Calculated properties

[Hg(C₃H₄N₂)₂(H₂O)₂]2+ in water, roughly seesaw, singlet, ligand bound by 2 ring N, protonated at ring N ×2; ligand, in any protonation state: imidazole; ωB97M-V/SMD//B3LYP-D4 with no outer waters; IAO charge on Hg: 1.37 e; mean intrinsic atomic orbital charge per imidazole ligand: 0.30 e; average net charge per water ligand from IAO population analysis: 0.02 e; max q_IAO(H): 0.424 e